When the aqueous cleavage of the Si-C bond of SiF3-CH3 (a cluster model of a low-k organosilicate) by OH⁻ (4 further explicit waters, etchant at 1 mol/L, associative path) is calculated with ωB97M-V/SMD//B3LYP-D4 (remark: this method missed its lab check), the electronic energy of the entrance-channel complex relative to the separated-reactant asymptote is -17.1 kJ/mol, the electronic energy of the first transition state (Si–O bond formation with hydrogen transfer) with respect to the isolated reactants is -17.4 kJ/mol, the ΔE_elec of the first intermediate (adduct) vs. separated reactants is -119.6 kJ/mol, the ΔEel(TS2, Si–O formation) vs. separated reactants is -73.0 kJ/mol, the INT2 (adduct) electronic energy relative to infinitely separated reactants is -76.8 kJ/mol and the TS3 electronic energy referenced to the free reactants (Si-C bond-breaking and H-transfer step) is 34.6 kJ/mol.

When the breaking of the Y-O bond in a cluster model of Y2O3, Y(OH)F(H2O)-OY(OH)2(H2O), by HF with H3O⁺ participation in the aqueous phase (with 3 extra waters treated explicitly, 1 mol L⁻¹ preassembled etchant, metal first coordinates the incoming group) is calculated with ωB97M-V/SMD//B3LYP-D4 (remark: this method missed its lab check; includes the metal's uptake of water; the metal may hold too few waters; forms with a further bridge, which can be much lower, were left out), the electronic energy of the entrance-channel complex relative to the separated-reactant asymptote is -277.5 kJ/mol, the electronic energy change from the separated reactants to the first transition state (forming the Y-F bond) is -264.6 kJ/mol, the Eel(intermediate) − Eel(separated reactants) with the bond intact and a new non-H2O ligand on the metal is -306.3 kJ/mol, the electronic energy of the second transition state (Y–O bond breaking) with respect to the isolated reactants is -260.8 kJ/mol and the electronic energy of the product complex relative to the isolated reactants is -264.3 kJ/mol.

We ran ωB97M-V/SMD//B3LYP-D4 on the aqueous oxidation of the Si-C bond of Si(OH)3-CH3 (a cluster model of a low-k organosilicate) by peracetic acid (microsolvated by 3 additional H2O, c(etchant) = 1 mol/L, oxidation in multiple steps) (remark: this method missed its lab check) and found that its electronic energy of the entrance-channel complex relative to the separated-reactant asymptote is -50.4 kJ/mol, its electronic energy change from the separated reactants to the first transition state (forming the Si-O bond) is 30.0 kJ/mol, its electronic energy change on forming the intermediate adduct from the isolated reactants is 18.1 kJ/mol and its electronic energy of the product complex relative to the isolated reactants is -389.6 kJ/mol.

We ran ωB97M-V/SMD//B3LYP-D4 on the breaking of the Si–N bond of Si(OH)2-NH by a water molecule with the aid of H3PO4 in aqueous medium (silicon nitride modeled as the ring cluster Si(OH)2NH(SiH2NH)2) (3 additional explicit water molecules, 1 M etchant, associative mechanism) (remark: this method missed its lab check) and found that its electronic energy of the entrance-channel complex relative to the separated-reactant asymptote is -62.3 kJ/mol, its electronic energy change from the separated reactants to the first transition state (forming the Si-O bond) is -28.5 kJ/mol, its ΔE_elec of the first intermediate (adduct) vs. separated reactants is -54.9 kJ/mol, its electronic energy of the second saddle point (H transfer) relative to the separated-reactant asymptote is -50.2 kJ/mol, its INT2 (adduct) electronic energy relative to infinitely separated reactants is -56.1 kJ/mol and its electronic energy of TS3 (H transfer) relative to the separated reactants is -38.7 kJ/mol.

We ran ωB97M-V/SMD//B3LYP-D4 on Si-O bond breaking by HF(aq) in SiO2 modeled as a Si(OSiH3)(OH)2-OSiH3 cluster (no further explicit waters, etchant at 1 mol/L, associative path) (remark: this method missed its lab check) and found that its electronic energy of the entrance-channel complex relative to the separated-reactant asymptote is -28.2 kJ/mol, its electronic energy of the first transition state (Si–F bond formation with hydrogen transfer) with respect to the isolated reactants is 50.1 kJ/mol, its electronic energy change on forming the intermediate adduct from the isolated reactants is -42.0 kJ/mol, its E_elec(TS2, Si–O breaking and H transfer) − E_elec(separated reactants) is 54.8 kJ/mol and its electronic energy of the product complex relative to the isolated reactants is -45.5 kJ/mol.

When Si-O bond breaking by HF(aq) in SiO2 modeled as a Si(OH)3-OSiH3 cluster (1 further explicit water, etchant at 1 mol/L, associative path) is calculated with ωB97M-V/SMD//B3LYP-D4 (remark: this method missed its lab check), the electronic energy of the entrance-channel complex relative to the separated-reactant asymptote is -25.7 kJ/mol, the electronic energy of the first transition state (Si–F bond formation with 2 hydrogen transfers) with respect to the isolated reactants is 16.4 kJ/mol, the ΔE_elec of the first intermediate (adduct) vs. separated reactants is -36.2 kJ/mol, the ΔE_elec of transition state TS2 (2-fold H transfer) vs. separated reactants is 4.2 kJ/mol, the INT2 (adduct) electronic energy relative to infinitely separated reactants is -20.6 kJ/mol and the electronic energy change from the separated reactants to transition state 3 (Si-O bond dissociation) is -19.8 kJ/mol.

We ran ωB97M-V/SMD//B3LYP-D4 on In-Sb bond breaking by HF(aq) in InSb modeled as an InCl2(H2O)-SbH2 cluster (3 extra explicit H2O, [etchant] = 1 M, incoming ligand coordinates to the metal first) (remark: this method missed its lab check; includes the metal's uptake of water; the metal may hold too few waters) and found that its electronic energy of the entrance-channel complex relative to the separated-reactant asymptote is -46.3 kJ/mol, its electronic energy change from the separated reactants to the first transition state (forming the In-F bond) is -19.8 kJ/mol, its relative electronic energy of IM1 with the bond uncleaved and a new non-water group on the metal center (separated reactants as zero) is -46.4 kJ/mol, its electronic energy of the second saddle point (H transfer) relative to the separated-reactant asymptote is 51.2 kJ/mol, its relative electronic energy of intermediate 2 with the bond uncleaved and a new ligand other than water at the metal center (separated reactants = 0) is -12.5 kJ/mol and its electronic energy of the product complex relative to the isolated reactants is -16.7 kJ/mol.

When Si–O bond cleavage in SiH3–OSiH3 (HSQ cluster model) by H3PO4 in aqueous solution (direct mechanism with no adduct intermediate, 3 additional explicit waters, etchant concentration 1 mol/L) is calculated with ωB97M-V/SMD//B3LYP-D4 (remark: this method missed its lab check), the electronic energy of the entrance-channel complex relative to the separated-reactant asymptote is -25.5 kJ/mol, the electronic energy of the transition state relative to the separated reactants (Si-O forms, Si-O breaks and 3 H transfers) is 8.9 kJ/mol and the electronic energy of the product complex relative to the isolated reactants is -29.1 kJ/mol.

We ran ωB97M-V/SMD//B3LYP-D4 on OH⁻-mediated Al–N bond breaking in aqueous [Al(OH)3–NH2]⁻ (cluster model for AlN under alkaline conditions) (hydrolysis reaction, 3 additional explicit waters, etchant concentration 1 mol/L) (remark: this method missed its lab check; continuum solvation is poor at so high a charge; includes the metal's uptake of water; the metal may hold too few waters) and found that its electronic energy of the entrance-channel complex relative to the separated-reactant asymptote is -91.7 kJ/mol, its electronic energy of the Al–N bond-breaking TS with respect to the isolated reactants is -81.2 kJ/mol and its electronic energy of the product complex relative to the isolated reactants is -99.2 kJ/mol.

We ran ωB97M-V/SMD//B3LYP-D4 on bond-breaking attack by aqueous F⁻ on the Si–O bond of the Zr-silicate model cluster Si(OH)3–OZr(OH)3 (3 additional explicit water molecules, 1 M etchant, associative mechanism) (remark: this method missed its lab check; includes the metal's uptake of water; the metal may hold too few waters; forms with a further bridge, which can be much lower, were left out) and found that its electronic energy of the entrance-channel complex relative to the separated-reactant asymptote is -134.2 kJ/mol, its electronic energy change from the separated reactants to the first transition state (forming the Si-F bond) is -77.8 kJ/mol, its electronic energy change on forming the intermediate adduct from the isolated reactants is -106.9 kJ/mol, its electronic energy of the second transition state (Si–O bond breaking) with respect to the isolated reactants is -86.4 kJ/mol and its electronic energy of the product complex relative to the isolated reactants is -100.5 kJ/mol.

When the aqueous cleavage of the In-O bond of In(OH)2(H2O)-OSn(OH)3 (a cluster model of an oxide of In, Ga, Zn or Sn, such as IGZO or ITO) by F⁻ (3 extra explicit H2O, [etchant] = 1 M, incoming ligand coordinates to the metal first) is calculated with ωB97M-V/SMD//B3LYP-D4 (remark: this method missed its lab check; includes the metal's uptake of water; the metal may hold too few waters; forms with a further bridge, which can be much lower, were left out), the electronic energy of the entrance-channel complex relative to the separated-reactant asymptote is -174.6 kJ/mol, the electronic energy change from the separated reactants to the first transition state (forming the In-F bond) is -137.8 kJ/mol, the Eel(intermediate) − Eel(separated reactants) with the bond intact and a new non-H2O ligand on the metal is -191.2 kJ/mol, the electronic energy of the second transition state (In–O bond breaking) with respect to the isolated reactants is -146.5 kJ/mol and the electronic energy of the product complex relative to the isolated reactants is -151.6 kJ/mol.

We ran ωB97M-V/SMD//B3LYP-D4 on the aqueous Ge(OH)3-F + H2O reaction (Ge-F cleavage) (3 additional explicit water molecules, pure water, associative mechanism) (remark: this method missed its lab check) and found that its electronic energy of the entrance-channel complex relative to the separated-reactant asymptote is -44.1 kJ/mol, its electronic energy change from the separated reactants to the first transition state (forming the Ge-O bond) is -37.4 kJ/mol, its ΔE_elec of the first intermediate (adduct) vs. separated reactants is -53.0 kJ/mol, its electronic energy of the second saddle point (H transfer) relative to the separated-reactant asymptote is -43.6 kJ/mol, its INT2 (adduct) electronic energy relative to infinitely separated reactants is -43.3 kJ/mol and its electronic energy change from the separated reactants to transition state 3 (Ge-F bond dissociation) is -8.8 kJ/mol.

When the aqueous cleavage of the Si-O bond of Si(CH3)2-O in the ring Si(CH3)2O(SiH2O)2 (a cluster model of a low-k organosilicate) by water (adduct-free direct route in pure H₂O, 3 explicit waters in addition to the reactants) is calculated with ωB97M-V/SMD//B3LYP-D4 (remark: this method missed its lab check), the electronic energy of the entrance-channel complex relative to the separated-reactant asymptote is -23.3 kJ/mol, the electronic energy of the transition state relative to the separated reactants (Si-O forms, Si-O breaks and 4 H transfers) is 86.2 kJ/mol and the electronic energy of the product complex relative to the isolated reactants is -31.5 kJ/mol.

When the aqueous oxidation of the Ge-H bond of GeH3-H by HO2⁻ (3 further explicit waters, etchant at 1 mol/L, one-step oxidation) is calculated with ωB97M-V/SMD//B3LYP-D4 (remark: this method missed its lab check), the electronic energy of the entrance-channel complex relative to the separated-reactant asymptote is -15.4 kJ/mol and the electronic energy of the product complex relative to the isolated reactants is -384.6 kJ/mol.

We ran ωB97M-V/SMD//B3LYP-D4 on the aqueous oxidation of the Si-Si bond of Si(OH)-Si under the dimer of a nine-atom cage cut from Si(100) and capped with H (a cluster model of silicon) by HO2⁻ (microsolvated by 3 additional H2O, c(etchant) = 1 mol/L, oxidation in multiple steps) (remark: this method missed its lab check) and found that its electronic energy of the entrance-channel complex relative to the separated-reactant asymptote is -76.0 kJ/mol, its electronic energy change from the separated reactants to the first transition state (forming the Si-O bond) is -54.4 kJ/mol, its electronic energy change on forming the intermediate adduct from the isolated reactants is -72.6 kJ/mol, its electronic energy of the second transition state relative to the separated reactants (Si-O forms, Si-Si breaks, O-O breaks and H transfer) is -51.5 kJ/mol and its electronic energy of the product complex relative to the isolated reactants is -584.8 kJ/mol.

We ran ωB97M-V/SMD//B3LYP-D4 on Si–N bond cleavage in the silicon nitride cluster model Si(OH)3-N(SiH3)2 by HF with H3PO4 in aqueous solution (explicit solvation by 3 extra waters, 1 molar etchant in preassociated form, associative channel) (remark: this method missed its lab check) and found that its electronic energy of the entrance-channel complex relative to the separated-reactant asymptote is -47.1 kJ/mol, its electronic energy change from the separated reactants to the first transition state (forming the Si-F bond) is -20.3 kJ/mol, its ΔE_elec of the first intermediate (adduct) vs. separated reactants is -38.3 kJ/mol, its ΔE_elec of transition state TS2 (2-fold H transfer) vs. separated reactants is -32.4 kJ/mol, its INT2 (adduct) electronic energy relative to infinitely separated reactants is -56.0 kJ/mol and its electronic energy of TS3 (H transfer) relative to the separated reactants is -30.1 kJ/mol.